Calculated properties

When AlRh$_2$Ge (P4/mmm, tetragonal) is calculated with r2SCAN, the bulk modulus B is 204 GPa.
We ran r2SCAN on NaNi2SbTe2 (P63/mmc) and found that its bulk modulus B is 55 GPa.